1. Ga₂AlPAs₂ (P3m1, No. 156): SCAN harmonic mean of the directional hole effective masses 0.163 m_0
2. In₃GaSe₂S₂ (R3m, No. 160), +3% uniaxial strain along [11-20]: r2SCAN+D3(BJ) V/N 27 A^3/atom
3. BeScAlSe₄ (I4̄, No. 82): DFT (PBEsol) bulk modulus B 40 GPa
4. AgGaSe₂ (P4₂/m, No. 84), on the lattice of AuGaSe2: r2SCAN meta-GGA mean nearest-neighbor separation 2.457 Å